According to DFT (r2SCAN), Sc on the Al sublattice at the Σ5 (210)[001] symmetric tilt GB of Cu3Au-type Al3Sc (a single antisite in a boundary cell of area 1.12 nm²) (remark: not checked against measurements) has a lowest segregation energy, referenced to a substitutional site in bulk Al3Sc (negative values favour segregation) of -0.58 eV. According to DFT (r2SCAN), Al-site Si at the commensurate Al3Sc(111)/TaN(0001) heterointerface, with TaN in the WC structure type and N-terminated (substituting at the most open Al lattice site, areal density one solute per 0.87 nm², 1:4 cell matching, rotation angle 0°, TaN in-plane strains of -1.6% and -1.6%) (remark: not checked against measurements; an idealized interface, with no sites tried inside the TaN) has a segregation energy relative to a substitutional site in bulk Al3Sc (negative = favorable segregation) of -0.12 eV.